Calculated properties

We ran GW (G0W0 from r2SCAN) on MgAl₂H₈ (P3̄m1) and found that its theoretical band gap is 7.72 eV. We ran r2SCAN on Ti₃WC₄ (R3̄m) and found that its theoretical band gap is 0.00 eV. When Hg₂GeS₄ (I4̄) is calculated with HSE06, the theoretical band gap is 2.01 eV. When Mn(BH₄)₂ (I4₁/acd) is calculated with r2SCAN, the theoretical band gap is 3.55 eV. We ran r2SCAN+rVV10 on C₈H₂₀N₂O₁₀ (P2₁/c) and found that its theoretical band gap is 4.24 eV. We ran HSE06 on K₂ZrCl₄F₂ (C2/m) and found that its theoretical band gap is 4.96 eV. We ran HSE06 on Ra4CaMn2MoO12 (R3m) and found that its theoretical band gap is 3.34 eV. When Hf₂AuZn₁₆ (R3m) is calculated with r2SCAN, the theoretical band gap is 0.00 eV. When Sr₄FeSnO₈ (P4/mmm) is calculated with HSE06, the theoretical band gap is 0.00 eV. When Co2S3 (Pbcn) is calculated with r2SCAN, the theoretical band gap is 0.07 eV. When P (P2/m) is calculated with r2SCAN+rVV10, the theoretical band gap is 0.11 eV. In experiments on P (bulk phosphorene (black phosphorus)), the band gap is 0.3 eV (298 K, bulk). When LaAu₅Ga₂Sn (P4/mmm) is calculated with HSE06, the theoretical band gap is 0.00 eV. When BaCaRu₂Si₂ (P4mm) is calculated with HSE06, the theoretical band gap is 0.00 eV. When Ni6PdPt3 (P21/m) is calculated with HSE06, the theoretical band gap is 0.00 eV. We ran r2SCAN+rVV10 on Cs4Sc3PaSe8 (R-3m) and found that its theoretical band gap is 0.00 eV. We ran HSE06 on AgAlSiTe₄ (I4̄) and found that its theoretical band gap is 1.79 eV.